Computed values

According to r²SCAN+U, Ca2TiVO6 [C2/m] has a conduction-band effective mass of 0.97 m_0.

According to r²SCAN+U, Hg2VF8 [No. 12] has a conduction-band effective mass of 8.80 m_0.

According to r2SCAN, RaSrAl4O8 [No. 44] has a conduction-band effective mass of 0.40 m_0.

At the r²SCAN+rVV10 level, CsPbMgCl6 [No. 149] shows a conduction-band effective mass of 3.30 m_0.

At the r²SCAN+rVV10 level, CsErSiS4 [No. 19] shows a conduction-band effective mass of 1.50 m_0.

At the r²SCAN+rVV10 level, KYZnTe3 [No. 63] shows a conduction-band effective mass of 0.53 m_0.

According to r2SCAN, Cs2EuP4O12 [No. 82] has a conduction-band effective mass of 0.52 m_0.

At the r2SCAN level, LaV2O6(IO3) [Pbcm] shows a conduction-band effective mass of 5.30 m_0.